Computed values

* LaLuO₃ crystallized in a perovskite lattice, coherently strained (001) film, biaxial ε∥ = +3%, P21/m symmetry: PBEsol (remark: not checked against measurements) softest optical mode frequency at Γ (20 atoms per cell, LO-TO splitting not included) 69 cm^-1, highest long-wavelength optical phonon frequency (20-atom cell, no longitudinal-transverse splitting) 630 cm^-1
* amorphous SiO₂ after drying, with 1.4 free OH/nm² and exposed, strained Si centers, C atom (in C2H3O2; bonded to 2 O and C) of reacted acetic acid (split into C2H3O2 (on Si) and H (on O)), surface concentration Γ = 0.69 nm⁻²: PBEsol ΔSCF on r2SCAN+rVV10 geometries (remark: its lab check passed, but had no case like this; one small patch, and a learned potential made the glass; the surface is metastable, as it has a lower form; other products may be lower; less sure, as electrons probably drifted into a level that the hole pulls down) carbon 1s ionisation energy referred to the adsorbate-free surface's vacuum level after calibration against a single measured line 295.04 eV
* single O-for-Ti substitution 2.8 Å deep in the Si/Ti-terminated C54-TiSi₂(131) slab, oxygen atom shifts off its nominal site on relaxing, crystal axes a < b < c: rev-vdW-DF2 height h of O above the top atoms of the bare surface -2.14 Å, off-site displacement of O 1.39 Å, r(O–nearest Si) 1.77 Å, r(O–nearest Ti) 2.00 Å, partial charge on O from Bader analysis -1.55 e, maximum host-atom displacement 0.35 Å
* Ru monomer on a monolayer of Ir strained pseudomorphically to Cu(111): RPBE (remark: not checked against measurements; functionals disagree on its spin; the added element's arrangement is assumed) adatom migration barrier for hopping in the most favourable direction 0.339 eV
* β-Si₃N₄(0001) with respective NH₂ and NH surface densities of 6.0 and 6.0 nm⁻², reaction N-H* + SiMe3(NHSiMe3) → N-SiMe2(NHSiMe3)* + CH4 (first ligand exchange), 1.50 nm² supercell: HSE06-D3(BJ)//r2SCAN+rVV10 slab LUMO energy relative to vacuum after the reaction step (any gaseous product removed) -0.91 eV
* graphitic-like hexagonal AlN (planarity enforced) with all-In cation columns along c making up 8.33% of the cation sites, variable-cell relaxation to zero stress, Al₄₄In₄N₄₈ supercell: PBEsol (remark: not checked against measurements) cell length a 3.332 Å, c-axis lattice constant 4.248 Å
* MoCl₅ on the (110) surface of molybdenum precovered with 3.6 C₂H₅ species per nm², surface cell area 1.12 nm²: rev-vdW-DF2 (remark: this method missed its lab check on clean surfaces; the layer rearranges into a higher form than its reference, and a lower one may exist; it may split as it lands) adsorption energy ΔE_ads (exothermic negative) -5.79 eV
* Au_4 cluster on the bare buckled-dimer Ge(100) surface in its p(2×2) cell, unreacted adsorbed state: rev-vdW-DF2 (remark: the same calculation in r2SCAN+rVV10 missed its lab check; rests on an intact structure that is metastable against reacting with the surface; the flat form isn't level) energy of the heaped or upright form less the flat-lying form 0.40 eV